DFT results

When the complex formed by tantalum incorporated on the hafnium sublattice and yttrium incorporated on the hafnium sublattice in monoclinic HfO2 in P21/c, monoclinic (most stable geometry for each charge state) is calculated with DFT-HSE06 (remark: not checked against measurements), the change in formation energy at a hydrostatic volume change of -1.5% (charge 0) is 58 meV, the change in formation energy at a hydrostatic volume change of +1.5% (charge 0) is -65 meV, the change in formation energy at -2% biaxial strain in the (001) plane (charge 0) is 88 meV, the change in formation energy at +2% biaxial strain in the (001) plane (charge 0) is -109 meV, the change in formation energy at -1% strain under uniaxial stress along [100] (charge 0) is 18 meV and the change in formation energy at +1% strain under uniaxial stress along [100] (charge 0) is -21 meV. When gold incorporated on the germanium sublattice in argutite (GeO2) (most stable geometry for each charge state) is calculated with DFT-HSE06 (remark: the supercell may bias an open shell's anisotropy; not checked against measurements), the change in formation energy at a hydrostatic volume change of -1.5% (charge -1, Fermi level at the valence band top) is 280 meV, the change in formation energy at a hydrostatic volume change of +1.5% (charge -1, Fermi level at the valence band top) is -267 meV, the change in formation energy at -2% biaxial strain in the (001) plane (charge -1, Fermi level at the valence band top) is 427 meV, the change in formation energy at +2% biaxial strain in the (001) plane (charge -1, Fermi level at the valence band top) is -310 meV, the change in formation energy at -1% strain under uniaxial stress along [100] (charge -1, Fermi level at the valence band top) is 54 meV and the change in formation energy at +1% strain under uniaxial stress along [100] (charge -1, Fermi level at the valence band top) is -48 meV. We ran DFT-HSE06 on the complex formed by arsenic incorporated on the silicon sublattice and the nitrogen interstitial in 4H-SiC (most stable geometry for each charge state) (remark: not checked against measurements) and found that its change in formation energy at a hydrostatic volume change of -1.5% (charge 0) is 261 meV, its change in formation energy at a hydrostatic volume change of +1.5% (charge 0) is -255 meV, its change in formation energy at -2% biaxial strain in the (001) plane (charge 0) is 857 meV, its change in formation energy at +2% biaxial strain in the (001) plane (charge 0) is -889 meV, its change in formation energy at -1% strain under uniaxial stress along [100] in the most favourable orientation (charge 0) is 43 meV and its change in formation energy at +1% strain under uniaxial stress along [100] in the most favourable orientation (charge 0) is -248 meV. When Sc on Zr's site next to Sc on Zr's site in monoclinic ZrO2 in P21/c (in its lowest form at each charge) is calculated with DFT-HSE06 (remark: the pair may not be bound; not checked against measurements), the change in formation energy at a hydrostatic volume change of -1.5% (charge -2, Fermi level at the valence band top) is 20 meV, the change in formation energy at a hydrostatic volume change of +1.5% (charge -2, Fermi level at the valence band top) is 11 meV, the change in formation energy at -2% biaxial strain in the (001) plane (charge -2, Fermi level at the valence band top) is 224 meV, the change in formation energy at +2% biaxial strain in the (001) plane (charge -2, Fermi level at the valence band top) is -123 meV, the change in formation energy at -1% strain under uniaxial stress along [100] (charge -2, Fermi level at the valence band top) is 77 meV and the change in formation energy at +1% strain under uniaxial stress along [100] (charge -2, Fermi level at the valence band top) is -72 meV.